Computed values

- BaCaY4O8 [F-43m]: r²SCAN V/N 16.7 A^3/atom
- tetragonal intermetallic AuAl [#129]: r²SCAN cell length a 3.566 Å, lattice parameter c 5.261 Å, theoretical density 11.12 g/cm3, average nearest-neighbor distance 2.567 Å; vs experimental value: AuAl (distorted MnP (B31) type, P21/m): density = 11 g/cm³ (X-ray density, Guinier X-ray diffraction)
- monoclinic rubidium strontium cadmium oxide (Rb2SrCd2O4) [#12]: MACE-MPA-0+D3(BJ) (machine-learned potential) ΔE_f -1.65 eV per atom
- tetragonal intermetallic CoPt3Ni4 [#123]: HSE (remark: doubtful: it relaxed to a cell whose proportions differ from the given one's by over 8%; without LO-TO splitting) highest phonon wavenumber at q = 0 (without LO–TO splitting) 343 1/cm
- rhombohedral hafnium titanium nitride (Hf2TiN2) [#166]: HSE near-Fermi-level density of states (DOS, window half-width ≈ 0.2 eV) 0.270 states/eV per atom
- zincblende InP [#216], -0.75% biaxial strain in the (110) plane: TM computed bandgap 0.88 eV; vs experimental value: unstrained InP (sphalerite, F-43m): band gap = 1.35 eV (at Γ)
- rhombohedral intermetallic Ti2W5 [#166]: PBEsol+DMFT long-time d-shell moment in the paramagnet (maximum over sites) 0.122 μ_B, largest unscreened (instantaneous) d-shell local moment 1.593 μ_B, quasiparticle mass renormalisation 1.058
- orthorhombic gallium aluminum phosphide (GaAl5P6) [#21]: PET-MAD-S 1.6+D3(BJ) (machine-learned potential) V/N 20.2 A^3/atom
- AgAlSeTe [I212121]: HSE computed minimum direct band gap 2.055 eV
- monoclinic Zr2TaNbO8F2 [#3], +1.5% biaxial strain in the (001) plane: HSE computed bandgap 4.86 eV
- SbAsTeSe2 [Cm]: rVV10 frequency of the lowest Γ-point optical mode (negative values denote imaginary frequencies) 21.06 1/cm
- tetragonal beryllium lithium bromide (BeLi2Br4) [#121]: GGA-PBEsol V/N 25.8 A^3/atom